Simulation summary

1. Pd7B3 (P6_3mc, No. 186): PBEsol net moment 0.00 μB per atom
2. Cu2MgO4 (I4_1/amd, No. 141): r²SCAN net moment 0.00 μB per atom
3. Zr5Bi (C2/m, No. 12): r²SCAN net moment 0.00 μB per atom
4. Ni6SiAs (P4/mmm, No. 123): r²SCAN net moment 0.00 μB per atom
5. silicon(II) sulfide (SiS) (Pnma, No. 62): r²SCAN+D4 net moment 0.00 μB per atom
6. CaGdPt4 (F-43m, No. 216): r²SCAN (remark: the magnetic order is undecided) net moment 1.21 μB per atom
7. MgS2 (Pa-3, No. 205): r²SCAN net moment 0.00 μB per atom
8. Hf2O (P-31m): r²SCAN+rVV10 net moment 0.00 μB per atom
9. Ba2HgI6 (P2_1/c, No. 14): r²SCAN+rVV10 net moment 0.00 μB per atom
10. BaAu2P4 (Fddd, No. 70): r²SCAN net moment 0.00 μB per atom
11. AgCuAl2Te4 (I-4, No. 82): HSEsol net moment 0.00 μB per atom
12. Na3AlAs2 (Ibam, No. 72): r²SCAN+rVV10 net moment 0.00 μB per atom
13. Mg3Ir2In2 (R-3m): r²SCAN net moment 0.00 μB per atom
14. YHf3Ir2 (Fd-3m, No. 227): r²SCAN net moment 0.00 μB per atom
15. copper niobium selenide (Cu3NbSe4) (I-42m, No. 121): r²SCAN net moment 0.00 μB per atom
16. Sr2Sn3O8 (P6_3mc, No. 186): r²SCANh net moment 0.00 μB per atom
17. ReB2-type manganese diboride: r²SCAN net moment 0.00 μB per atom [lab value: MnB2 (AlB2 type, P6/mmm): saturation moment per atom = 0.0633 μB]
18. CuBeGaSe3 (Cm, No. 8): HSE06+D3 net moment 0.00 μB per atom
19. Pd8Pt7SnF48 (R-3): r²SCAN0 (remark: the magnetic order is undecided) net moment 0.25 μB per atom
20. ZnTeO4 (P2/c, No. 13): r²SCAN net moment 0.00 μB per atom
21. Zr3Co8Cu (R3m, No. 160): r²SCAN net moment 0.80 μB per atom
22. CsRbS (P4/nmm): r²SCAN+rVV10 net moment 0.00 μB per atom
23. ordered Hg0.25Cd0.75Se (P-4m2, No. 115): r²SCAN+rVV10 net moment 0.00 μB per atom
24. Y4Bi2O (I4/mmm, No. 139): r²SCAN net moment 0.00 μB per atom